BEEF-vdW on rescaled rev-vdW-DF2 geometries run on TiSi(210) slab with one Pt atom substituted at the Si site 3.4 Å below its Si/Ti-terminated surface, axes b < c < a (remark: the same calculation in rev-vdW-DF2 missed its lab check on pure metals) finished: substitution energy (Pt taken from solid Pt, Si returned to solid Si) = 0.62 eV, segregation energy (from the like site 5.0 Å deep, negative if this site is favored) = -0.04 eV
r2SCAN+rVV10 on rescaled rev-vdW-DF2 geometries run on Cu in place of one N atom in the top plane of the N-terminated ε-TaN(10-11) surface, Cu relaxes off the site (remark: the same calculation in rev-vdW-DF2 missed its lab check on pure metals; metastable, as the impurity lies lower away from the site) finished: substitution energy (Cu taken from solid Cu, N returned to gaseous NH3 minus 3/2 H2) = 2.75 eV, segregation energy (from the like site 4.8 Å deep, negative if this site is favored) = -4.24 eV
RPBE on rescaled rev-vdW-DF2 geometries run on Rh substituting for one Ru atom 3.9 Å beneath the stepped Ru(10-15) surface (remark: the same calculation in rev-vdW-DF2 missed its lab check on pure metals) finished: substitution energy (Rh taken from solid Rh, Ru returned to solid Ru) = -0.01 eV
RPBE on rescaled rev-vdW-DF2 geometries run on Mo/Si-terminated tetragonal MoSi2(110) with one Mo atom at 4.6 Å depth replaced by In (remark: the same calculation in rev-vdW-DF2 missed its lab check on pure metals) finished: substitution energy (In taken from gaseous InH3 minus 3/2 H2, Mo returned to solid Mo) = 3.41 eV
BEEF-vdW on rescaled rev-vdW-DF2 geometries run on Ag in place of one Ni atom 4.3 Å below the Al-terminated NiAl(100) surface (remark: the same calculation in rev-vdW-DF2 missed its lab check on pure metals; the clean slab may be magnetic; run without spin, though it may be magnetic) finished: substitution energy (Ag taken from solid Ag, Ni returned to ferromagnetic solid Ni) = 1.87 eV